First-principles data

Q: What does r²SCAN give for the (110) surface of NiIr2 (Immm, No. 71) (film 13.0 angstroms in thickness)?
A: The work function is 5.42 eV.

Task: estimate the MS-PBEl result for the (100) surface of CuBa2O3 (Immm, No. 71) (film 5.6 angstroms in thickness).
Answer: work function 2.81 eV

Q: What does LDA give for the (110) surface of RuTa2 (P4/mmm, No. 123) (film 9.0 angstroms in thickness)?
A: The work function is 4.76 eV.

Q: What does GGA-PBEsol give for a slab model of the (101) surface of CrW2 (film thickness ~12 Å, {310}-oriented with respect to the parent cubic axes, Si in place of the outermost W)?
A: The work function is 4.59 eV.

Task: estimate the HISS result for the (110) surface of PdPtHfMg (F-43m, No. 216) (film 11.4 angstroms in thickness).
Answer: work function 4.12 eV

Task: estimate the r²SCAN result for the (100) surface of PdTa8 (I4/mmm, No. 139) (film 4.8 angstroms in thickness).
Answer: work function 3.74 eV

Task: estimate the r²SCAN result for the (101) surface of IrMo (P4/mmm, No. 123) (film 8.9 angstroms in thickness).
Answer: work function 5.00 eV

Q: What does GGA-PBEsol give for the (10-10) surface of ScPd4Ga2Al (R-3m) (5.1 Å film)?
A: The work function is 4.24 eV.

Task: estimate the GGA-PBEsol result for the (11-20) surface of In6Ni3Pd (P3m1, No. 156) (film 4.4 angstroms in thickness).
Answer: work function 4.37 eV

Q: What does HISS give for the (001) surface of Pd6Pt2Nb (C2/m, No. 12) (film 11.8 angstroms in thickness)?
A: The work function is 5.01 eV.

Q: What does GGA-PBEsol give for the (110) surface of Ag3Y2Ba (P4/mmm, No. 123) (film 10.5 angstroms in thickness)?
A: The work function is 2.92 eV.

Q: What does HSE06 give for a slab model of the (11-20) surface of NiPd (approximately 8 Å thick, with Ru on the outermost Pd sites) (remark: doubtful)?
A: The work function is 4.11 eV.

Q: What does rMS-RPBEl give for the (100) surface of Al2Ga2Mg (I4/mmm, No. 139) (film 8.2 angstroms in thickness)?
A: The work function is 4.22 eV.

Q: What does HSE06 give for the (10-10) surface of Cu2IrMg3 (P-3m1, No. 164) (film 11.4 angstroms in thickness)?
A: The work function is 3.73 eV.

Task: estimate the r2SCAN-L result for an atomically thin sheet of HfSbSe4 (C2/m, No. 12) (1L nanosheet) (remark: doubtful).
Answer: work function 5.61 eV

Task: estimate the HSE06 result for a slab model of the (100) surface of Ni5Rh4 (film thickness ~8 Å, {110}-oriented with respect to the parent cubic axes, Co in place of the outermost Ni) (remark: doubtful).
Answer: work function 4.15 eV

Q: What does GGA-PBEsol give for a slab model of the (101) surface of WSi (thickness ≈ 11 Å)?
A: The work function is 4.80 eV.

Q: What does r²SCAN give for the (001) surface of TlCsTeSe2 (C2/m, No. 12) (film 9.0 angstroms in thickness) (remark: doubtful)?
A: The work function is 3.51 eV.

Q: What does GGA-PBEsol give for the (010) surface of PtSi2 (Pnnm, No. 58) (film 12.0 angstroms in thickness)?
A: The work function is 4.71 eV.

Task: estimate the HSE06 result for the (010) surface of ZnCa3 (Pnma, No. 62) (film 14.9 angstroms in thickness).
Answer: work function 2.65 eV

Task: estimate the HISS result for a slab model of the (10-10) surface of AlAu5 (approximately 13 Å in thickness, {11-20}-oriented in the parent hexagonal frame, silver in place of the outermost gold).
Answer: work function 4.19 eV

Q: What does optB86b-vdW give for the (100) surface of Pt5Sn (Cmmm) (10.0 Å film)?
A: The work function is 5.39 eV.

Q: What does HSE06 give for a (100) film of GaSb (about 14 Å thick, with P for the outermost Sb) (remark: doubtful)?
A: The work function is 4.49 eV.

Task: estimate the LDA result for the (001) surface of NiYGe2 (Cmcm, No. 63) (film 6.2 angstroms in thickness).
Answer: work function 4.31 eV